First-principles data

1. Pt(111) (clean surface), acetic acid adsorbed, surface cell area 1.07 nm²: r²SCAN+rVV10 (remark: its electronic state is in doubt) non-dissociative adsorption energy (negative if bound) -0.87 eV
2. single Sc atom on unsupported 1H-phase WSe2 monolayer with one W atom removed: RPBE on r²SCAN+rVV10 geometries (remark: not checked against measurements; leaving the opening costs more) energy barrier for passing through the monolayer from its lowest-energy site 4.43 eV